Calculated properties

DFT (PBEsol) run on Hg₂SiTe₄ [I4̄2m] finished: formation energy = -0.09 eV per atom
N12 run on TiMo₆ [Fmmm], (001) slab, 15.4 Å film (remark: doubtful: it includes the strain energy of another functional's geometry) finished: surface energy = 3.12 J/m²
SevenNet-0 (machine-learned potential) run on GeAsSe, Si substituting for As in a sheet, 1 in 12 finished: substitution energy = 0.63 eV
optB88-vdW run on Cd₂STe [Pmn2₁], neutral missing Cd atom (next to 3 S and 1 Te), 32-atom cell, from the pure elements (remark: doubtful: it includes the strain energy of another functional's geometry) finished: formation energy = 2.75 eV